DFT results

wurtzite ZnSe (P63mc), +1% uniaxial strain along [11-20], other dimensions held
functional: r2SCAN
calculated band gap: 1.87 eV
observed: unstrained ZnSe (wurtzite, P63mc): band gap = 2.83 eV

orthorhombic SiTe (Cmc21), (010) in-plane biaxial strain of -3%, no out-of-plane cell relaxation
functional: GW (G₀W₀@r²SCAN)
calculated band gap: 1.05 eV
observed: unstrained SiTe (amorphous): optical gap = 1.24 eV (mobility edge to mobility edge transition, pump-probe reflectivity)